We ran DD-PBE0 on a-In-Ga-Zn-O (In:Ga:Zn = 1:3:2) containing an O_i defect (site whose relaxed q = 0 state is a peroxy group, bonds in Å: first O to Ga 1.88 and Zn 2.05, second O to Zn 2.13 and In 2.21) (remark: a learned potential made the glass; not checked against measurements, and a related check on crystals missed; a single hole may be bound too weakly; one site in one model; includes a lasting rearrangement of the glass) and found that its effective Hubbard correlation energy U of the defect is -0.88 eV.